DFT results

Q: What does DFT-PBEsol give for a (001)-oriented surface of Ag (film 16.2 angstroms in thickness)?
A: The mean nearest-neighbour distance is 2.850 Å, the z_max − z_min of the slab's atomic positions is 14.11 Å and the shortest interatomic contact is 2.835 Å.

Task: estimate the DFT-PBE result for a (001)-oriented surface of monoclinic La2SO6 [C2/c, No. 15] (film 16.1 angstroms in thickness).
Answer: mean nearest-neighbour distance 1.868 Å, z_max − z_min of the slab's atomic positions 14.64 Å and shortest interatomic contact 1.478 Å

Task: estimate the DFT-PBEsol result for the (001) surface of HfOS [P213] (11.3 Å film).
Answer: mean nearest-neighbour distance 2.167 Å and z_max − z_min of the slab's atomic positions 9.818 Å

Task: estimate the DFT-PBEsol result for the (010) surface of monoclinic NbTe2 [C2/m] (7.2 Å film).
Answer: mean nearest-neighbour distance 2.644 Å, z_max − z_min of the slab's atomic positions 6.165 Å and shortest interatomic contact 2.574 Å

Q: What does DFT-PBEsol give for a two-dimensional structure of Si3H (bromine replacing the outermost hydrogen)?
A: The mean nearest-neighbour distance is 2.293 Å, the thickness excluding van der Waals radii is 11.50 Å and the first-neighbor distance from a substitutional site to the film's host atoms is 2.234 Å.

Task: estimate the DFT-PBE result for a (100)-oriented surface of monoclinic CdSiO3 [C2/m, No. 12] (film 13.5 angstroms in thickness).
Answer: mean nearest-neighbour distance 1.762 Å, z_max − z_min of the slab's atomic positions 13.01 Å and shortest interatomic contact 1.609 Å

Task: estimate the DFT-r2SCAN result for a (010)-oriented surface of orthorhombic Ru5Pt [Pmmn, No. 59] (film 12.9 angstroms in thickness).
Answer: mean nearest-neighbour distance 2.599 Å, z_max − z_min of the slab's atomic positions 10.80 Å and shortest interatomic contact 2.580 Å

Q: What does DFT-PBEsol give for a (100)-oriented surface of orthorhombic AgCu2Sn [Pmn2_1, No. 31] (film 8.9 angstroms in thickness)?
A: The mean nearest-neighbour distance is 2.651 Å, the z_max − z_min of the slab's atomic positions is 6.925 Å and the shortest interatomic contact is 2.590 Å.

Task: estimate the DFT-PBE result for the (111) surface of Rh [Fm-3m] (11.1 Å film).
Answer: mean nearest-neighbour distance 2.681 Å, z_max − z_min of the slab's atomic positions 8.758 Å and shortest interatomic contact 2.675 Å

Q: What does DFT-PBE give for a (11-20)-oriented surface of rhombohedral NaSn2As2 [R-3m, No. 166] (film 4.1 angstroms in thickness)?
A: The mean nearest-neighbour distance is 2.662 Å, the z_max − z_min of the slab's atomic positions is 2.343 Å and the shortest interatomic contact is 2.587 Å.

Task: estimate the DFT-PBEsol result for a (11-20)-oriented surface of rhombohedral YScO3 [R3c, No. 161] (film 11.1 angstroms in thickness).
Answer: mean nearest-neighbour distance 2.080 Å, z_max − z_min of the slab's atomic positions 9.855 Å and shortest interatomic contact 1.993 Å

Task: estimate the DFT-PBE result for a two-dimensional structure of Zr2TiSe6.
Answer: mean nearest-neighbour distance 2.618 Å, thickness excluding van der Waals radii 3.136 Å, lattice constant a 6.444 Å, average nearest-neighbor distance around Ti (CN = 6) 2.596 Å and average nearest-neighbor distance around Zr (CN = 6) 2.692 Å

Task: estimate the DFT-PBEsol result for the (100) surface of La3Pb7 [Cmmm] (7.1 Å film).
Answer: mean nearest-neighbour distance 3.315 Å, z_max − z_min of the slab's atomic positions 5.013 Å and shortest interatomic contact 3.118 Å

Task: estimate the DFT-PBEsol result for a (010)-oriented surface of monoclinic Si2GeC [Cm, No. 8] (film 6.9 angstroms in thickness).
Answer: mean nearest-neighbour distance 2.004 Å, z_max − z_min of the slab's atomic positions 6.927 Å and shortest interatomic contact 1.799 Å

Q: What does DFT-PBEsol give for a (100)-oriented surface of monoclinic Si5C3Ge2 [C2, No. 5] (film 15.3 angstroms in thickness)?
A: The mean nearest-neighbour distance is 2.014 Å, the z_max − z_min of the slab's atomic positions is 15.15 Å and the shortest interatomic contact is 1.863 Å.

Q: What does DFT-PBE give for a two-dimensional structure of CdMgCl4?
A: The mean nearest-neighbour distance is 2.565 Å, the thickness excluding van der Waals radii is 2.964 Å, the lattice constant a is 3.773 Å, the unit-cell edge length b is 13.14 Å and the average nearest-neighbor distance around Mg (CN = 6) is 2.540 Å.

Q: What does PBE+D3(BJ) give for a two-dimensional structure of monoclinic Bi2Sb2SeSTe4 [Cm, No. 8] (3-layer slab)?
A: The mean nearest-neighbour distance is 2.937 Å, the thickness excluding van der Waals radii is 26.98 Å and the mean layer spacing is 9.808 Å.

Task: estimate the DFT (LDA) result for a (010)-oriented surface of monoclinic Pt2NiCd [C2/m, No. 12] (film 8.3 angstroms in thickness).
Answer: mean nearest-neighbour distance 2.562 Å, z_max − z_min of the slab's atomic positions 7.337 Å and shortest interatomic contact 2.442 Å

Q: What does DFT-PBEsol give for a (001)-oriented surface of orthorhombic RuPt4 [Immm, No. 71] (film 20.7 angstroms in thickness)?
A: The mean nearest-neighbour distance is 2.680 Å, the z_max − z_min of the slab's atomic positions is 19.02 Å and the shortest interatomic contact is 2.629 Å.

Task: estimate the DFT-PBE result for a (010)-oriented surface of orthorhombic WMoGe2Si2 [Amm2, No. 38] (film 4.6 angstroms in thickness).
Answer: mean nearest-neighbour distance 2.550 Å, z_max − z_min of the slab's atomic positions 3.101 Å and shortest interatomic contact 2.485 Å

Q: What does DFT-PBE give for a (11-20)-oriented surface of wurtzite InSb (film 7.0 angstroms in thickness)?
A: The mean nearest-neighbour distance is 2.858 Å, the z_max − z_min of the slab's atomic positions is 5.196 Å and the shortest interatomic contact is 2.840 Å.

Q: What does PBE+D3(BJ) give for a two-dimensional structure of rhombohedral AsSbSTe2 [R3m, No. 160] (2-layer slab)?
A: The mean nearest-neighbour distance is 2.828 Å, the thickness excluding van der Waals radii is 16.13 Å and the mean layer spacing is 9.526 Å.

Task: estimate the DFT-PBEsol result for a (010)-oriented surface of orthorhombic ScGaN2 [Pmc2_1, No. 26] (film 17.8 angstroms in thickness).
Answer: mean nearest-neighbour distance 1.976 Å, z_max − z_min of the slab's atomic positions 15.61 Å and shortest interatomic contact 1.934 Å

Task: estimate the DFT-r2SCAN result for a (11-20)-oriented surface of 3R-LaCuO2 (film 9.6 angstroms in thickness).
Answer: mean nearest-neighbour distance 1.931 Å, z_max − z_min of the slab's atomic positions 7.420 Å and shortest interatomic contact 1.787 Å